With r2SCAN+rVV10, we obtain for a sheet of CoTeMoO6 (P21212) (1 layer) (remark: not the ground state) a valence band maximum below the vacuum level of 6.49 eV.
With r2SCAN+D3(BJ), we obtain for the ordered InP₀.₅Sb₀.₅ (110) surface (I4̄2d, no. 122) (film 8.8 angstroms in thickness) a valence band maximum below the vacuum level of 5.08 eV.